HSE06 predicts that Hf$_{3}$N$_{5}$Sc (Cm) has a calculated electronic band gap of 2.20 eV.
PET-OMat, by classical dynamics gives MnPtRhZn (P4mm) (temperature: 1200) a mean CLTE, 300 K to 1200 K (MD, universal potential) of 14.3 ×10⁻⁶ K⁻¹.
r²SCAN+rVV10 gives I$_{7}$SeV$_{3}$ (P3m1) a total magnetic moment per atom of 0.55 Bohr magnetons per atom.
r²SCAN+rVV10 gives O$_{5}$P$_{2}$ (Cm) a total magnetic moment per atom of 0.00 Bohr magnetons per atom.
r2SCAN gives Al$_{2}$Co$_{3}$Fe (P$\bar{3}$m1) a volumetric mass density of 7.02 g/cc, an energy relative to competing phases of 25 meV atom⁻¹, a cohesive energy of 4.75 eV atom⁻¹ and a density of states at the Fermi energy of 0.34 per eV per atom.
HSE06 predicts that elpasolite Cs$_{2}$F$_{6}$KYb has a calculated minimum direct band gap of 6.82 eV.
HSE06 predicts that Ba$_{2}$CuNaO$_{3}$ (P4/mmm) has a calculated electronic band gap of 3.61 eV.
r²SCAN+rVV10 gives TlHg5Br11 (C2/m) a total magnetic moment per atom of 0.00 Bohr magnetons per atom.
r2SCAN gives Co$_{16}$In$_{8}$ScZr$_{7}$ (R3m) a volume per atom of 15.7 Å^3/atom.
r2SCAN gives CrP$_{2}$ (C2/m) a volumetric mass density of 5.04 g/cc, an energy relative to competing phases of 79 meV atom⁻¹, a cohesive energy of 3.77 eV atom⁻¹ and a density of states at the Fermi energy of 0.20 per eV per atom.
HSE06 gives Pb2GeSiO6 (P21/m) a calculated minimum direct band gap of 4.52 eV.
r2SCAN predicts that S$_{2}$VZr (P6$_{3}$/mmc) has a maximum on-site magnetic moment of 2.17 μ_B, a μ_0M_s of 0.00 T, an abs(P(E$_{F}$)) of 0.0 % and an energy of the lowest non-ferromagnetic order relative to the ferromagnetic state of -199.9 meV per magnetic atom.